Calculated properties

At the GGA-PBE level, Pb4ZnS4Se (Cm, monoclinic) shows a volume of 27.7 Å³ per atom.